DFT results

We ran HSE06 ΔSCF on r2SCAN geometries on a metal with a share of the trapped electrons at interstitial H (charge -1; with two electrons trapped on metals) in glassy In2O3 (remark: not checked against measurements; a learned potential made the glass; most sites may ionize in a larger cell; some sites aren't minima in HSE06; most sites include a lasting rearrangement of the glass; most sites are probably less stable than at charge +1) and found that its site-to-site variation (1σ) in the In 3d core-level shift across the 63 sites where the atom in question is In is 0.25 eV. When a metal with a share of the trapped electrons at an O vacancy holding one H (charge -1; with two electrons trapped on metals) in amorphous In-Zn oxide (In:Zn = 5:1) is calculated with LAK ΔSCF on r2SCAN geometries (remark: not checked against measurements; a learned potential made the glass; most sites may ionize in a larger cell; some sites aren't minima in HSE06; most sites are probably less stable than at charge +1), the site-to-site variation (1σ) in the In 3d core-level shift across the 21 sites where the atom in question is In is 0.23 eV.